Simulation summary

According to LDA, N-site S (S_{N}) (site 1 of 5) in Ta₃Nb₄C₂N₅ in #156 (20% S) has a density of states within about 0.4 eV of the Fermi energy of 0.366 states/eV per atom.
At the HSE06 level, Fe₂Si₃ in #164 shows a density of states within about 0.4 eV of the Fermi energy of 0.458 states/eV per atom.
At the r2SCAN level, Mn in P6/mmm shows a density of states within about 0.4 eV of the Fermi energy of 1.105 states/eV per atom.
At the HSE06 level, a neutral Nb vacancy (V_{Nb}) in TaNb₄Si₃ in #15 (32-atom cell) shows a density of states within about 0.4 eV of the Fermi energy of 0.447 states/eV per atom.
According to LDA, Pd-site Au (Au_{Pd}) in PtPdNi₃ in #12 (1 in 6) has a density of states within about 0.4 eV of the Fermi energy of 1.561 states/eV per atom, a spin polarization near the Fermi level of -51.94 %, a M_tot per cell of 15.32 μB and a largest atomic spin magnetic moment of 0.746 μB.
At the LDA level, Si substituting for N (site 2 of 4) in AlB2N2P in P3m1 (25% Si) shows a density of states within about 0.4 eV of the Fermi energy of 0.123 states/eV per atom.
According to r2SCAN, Ca₂MgPt₄Si₃ in #115 has a density of states within about 0.4 eV of the Fermi energy of 0.485 states/eV per atom.
At the rVV10 level, Sn-site In (In_{Sn}) in WSnS₂Se₂ in #187 (1 in 4) (remark: doubtful: it relaxed to a cell whose proportions differ from the given one's by over 8%) shows a density of states within about 0.4 eV of the Fermi energy of 0.387 states/eV per atom.
According to PBEsol, a neutral Ga-on-Ir antisite (9-fold site) in Y4Ir4Ga in C2/m (27-atom cell) has a density of states within about 0.4 eV of the Fermi energy of 0.637 states/eV per atom.
According to r2SCAN, Zr₅Ga₃ in #193 has a density of states within about 0.4 eV of the Fermi energy of 0.865 states/eV per atom.
According to r2SCAN, Zn substituting for Fe in Ba3Fe2InO9 in P-3m1 (1 in 4) (remark: doubtful) has a density of states within about 0.4 eV of the Fermi energy of 0.306 states/eV per atom, a spin polarization near the Fermi level of -36.32 % and a M_tot per cell of 10.8 μB.
At the r²SCAN+SOC level, Pt₃Te₈ in #148 shows a density of states within about 0.4 eV of the Fermi energy of 0.470 states/eV per atom.
At the HSE06+D3(BJ) level, TiSn₃S₅Se₃ in #1 shows a density of states within about 0.4 eV of the Fermi energy of 0.078 states/eV per atom.
At the HSE06 level, Ti-site Hf (Hf_{Ti}) (3-fold site) in Ti₈SiC₃ in #166 (1 in 16) shows a density of states within about 0.4 eV of the Fermi energy of 0.420 states/eV per atom.
At the PBEsol level, Si-site Sn (Sn_{Si}) in Ca₂Pd₆Si in #166 (1 in 4) shows a density of states within about 0.4 eV of the Fermi energy of 0.246 states/eV per atom.
According to optB88-vdW, Hf₂ZrTi₃N₆ in #8 has a density of states within about 0.4 eV of the Fermi energy of 0.385 states/eV per atom.
According to HSE06, RuCo₅Al₆ in #65 has a density of states within about 0.4 eV of the Fermi energy of 0.141 states/eV per atom.
According to SOGGA11, Y₈GeAs₃Te₄ in #166 has a density of states within about 0.4 eV of the Fermi energy of 0.328 states/eV per atom.
At the r2SCAN level, In₃Bi₃Se₈ in #166 shows a density of states within about 0.4 eV of the Fermi energy of 0.241 states/eV per atom.
At the r2SCAN level, neutral Ir on the Cu site (Ir_{Cu}) in Ti₂Ir₂NiCuGa₂ in #115 (32-atom cell) shows a density of states within about 0.4 eV of the Fermi energy of 0.570 states/eV per atom.
At the PBEsol level, ditantalum silicide (Ta₂Si) in #62 shows a density of states within about 0.4 eV of the Fermi energy of 0.366 states/eV per atom.
At the HSEsol level, Sr-site Ba (Ba_{Sr}) (4-fold site) in ordered Sr₄.₅Ca₀.₅Si₃ in #12 (1 in 18) shows a density of states within about 0.4 eV of the Fermi energy of 0.318 states/eV per atom.
According to r2SCAN, Nb-site Ta (Ta_{Nb}) in NbMoSe₂Te₂ in #187 (1 in 4) (remark: doubtful: the cells may differ in a second way, such as a distortion that only some of them made, so their differences needn't come from the stated change) has a density of states within about 0.4 eV of the Fermi energy of 0.557 states/eV per atom.
According to HSE06, NbRuAl₂ in #123 has a density of states within about 0.4 eV of the Fermi energy of 0.380 states/eV per atom, an isotropic shear modulus μ (Hill approximation) of 111.1 GPa, a VRH Young's modulus of 276.9 GPa, a C11 of 352.6 GPa, a C12 of 101.8 GPa and a C13 of 113.5 GPa.
At the TM level, Si substituting for Pb in PbO2 in Pnma (1 in 8) (remark: doubtful: the average over energy may be far from the value at the Fermi level itself, and can even change the other way) shows a density of states within about 0.4 eV of the Fermi energy of 0.297 states/eV per atom.
At the r2SCAN level, Ba substituting for La in LaPdSn in Pnma (1 in 8) shows a density of states within about 0.4 eV of the Fermi energy of 0.659 states/eV per atom.
At the PBEsol level, neutral Cu on the Y site (Cu_{Y}) (next to 2 Cu and 5 Pd) in Y₄Pd₃Cu in #25 (32-atom cell) shows a density of states within about 0.4 eV of the Fermi energy of 0.683 states/eV per atom.
At the rev-vdW-DF2 level, SrRu₂Ge₂ in #139 shows a density of states within about 0.4 eV of the Fermi energy of 0.509 states/eV per atom.
According to r²SCAN+D3(BJ), Mo-site Bi (Bi_{Mo}) (site 2 of 2) in VMo₂TaS₈ in #25 (1 in 4) (remark: doubtful: the cells may be in different spin or electronic states, so their differences needn't come from the stated change) has a density of states within about 0.4 eV of the Fermi energy of 0.382 states/eV per atom.
At the PBEsol level, P substituting for As in Hf4IrAs in P4/mcc (1 in 4) shows a density of states within about 0.4 eV of the Fermi energy of 0.823 states/eV per atom.
At the r2SCAN level, a neutral Ti vacancy (Vac_{Ti}) (site 3 of 3) in Ti₃VSi₂Ge₂ in #47 (32-atom cell) shows a density of states within about 0.4 eV of the Fermi energy of 0.609 states/eV per atom.
At the rev-vdW-DF2 level, N-site C (C_{N}) (site 1 of 7) in Hf₃Ti₄N₇ in #107 (7.14% C) shows a density of states within about 0.4 eV of the Fermi energy of 0.381 states/eV per atom.